{"formula": "Ba₂AgIn₃", "sg": "Cm", "xc": "r2SCAN", "second-order elastic constant C44 [GPa]": 21.0, "second-order elastic constant C55 [GPa]": 12.7, "second-order elastic constant C66 [GPa]": 20.7, "second-order elastic constant C15 [GPa]": 0.2, "second-order elastic constant C25 [GPa]": 2.8, "second-order elastic constant C35 [GPa]": -4.9}
{"formula": "InIBr₄", "sg": "C2/c", "xc": "r²SCAN+rVV10", "electron effective mass in a direction tilted 8 degrees from the a axis [m_e]": 1.2, "electron m* (∥ b) [m_e]": 4.6, "conduction-band effective mass at 8° from the normal to the (001) plane [m_e]": 4.6}
{"formula": "Ti₃Rh₁₂Sn", "sg": "P4/mmm", "xc": "r2SCAN", "absorption cross section per unit volume of a small sphere in water from 400 to 700 nm [μm²/μm³]": 7.6, "absorption cross section per unit volume of a small sphere in water from 700 to 1350 nm [μm²/μm³]": 2.8}
{"formula": "BaAgIn₃", "sg": "I4mm", "xc": "r2SCAN", "real part of the relative permittivity at 633 nm": -5.5, "imaginary part of the dielectric constant at a wavelength of 633 nm": 14}
{"formula": "C10H22N4S2", "sg": "P21/c", "xc": "r²SCAN+rVV10", "per-atom electron population of the occupied C(2p) states": 2.9, "centre of gravity of the occupied C 2p states with respect to the top of the valence band [eV]": -5.07, "per-atom electron population of the occupied H(1s) states": 0.6, "centre of gravity of the occupied H 1s states with respect to the top of the valence band [eV]": -5.63, "per-atom electron population of the occupied N(2p) states": 3.4, "centre of gravity of the occupied N 2p states with respect to the top of the valence band [eV]": -4.60}
{"formula": "ZrPd₂Zn", "sg": "Fm3̄m", "xc": "r2SCAN", "Pd–Zn nearest-neighbor distance [Å]": 2.77, "Zr–Pd nearest-neighbor distance [Å]": 2.77}
{"formula": "Ni₄Zn₅Ga", "sg": "C2/m", "xc": "r2SCAN", "ε2^inter(0.5 eV)": 92, "ε2^inter(0.75 eV)": 54, "ε2^inter(1 eV)": 26, "ε2^inter(1.25 eV)": 21, "ε2^inter(1.5 eV)": 22, "ε2^inter(2 eV)": 13}
{"formula": "Au₄GaGe", "sg": "P2/m", "xc": "r2SCAN", "ε2^inter(0.5 eV)": 115, "ε2^inter(0.75 eV)": 75, "ε2^inter(1 eV)": 49, "ε2^inter(1.25 eV)": 37, "ε2^inter(1.5 eV)": 26, "ε2^inter(2 eV)": 20}
{"formula": "Co₂₁In₂B₆", "sg": "Fm3̄m", "xc": "r2SCAN", "cell volume per atom [Å3/atom]": 10.1}
{"formula": "Ba₆Au₃Bi", "sg": "P2₁/m", "xc": "r2SCAN", "Bader volume averaged over Ba sites [Å^3]": 36.0, "Bader volume averaged over Au sites [Å^3]": 51.0, "Bader volume averaged over Bi sites [Å^3]": 61.3}
{"formula": "LaScO₃", "sg": "R3̄c", "xc": "r2SCAN", "per-atom electron population of the occupied O(2p) states": 4.9, "centre of gravity of the occupied O 2p states with respect to the top of the valence band [eV]": -1.71}
{"formula": "TiPtCu₂", "sg": "P2₁/m", "xc": "r2SCAN", "real part of the relative permittivity at 633 nm": 6.8, "imaginary part of the dielectric constant at a wavelength of 633 nm": 27}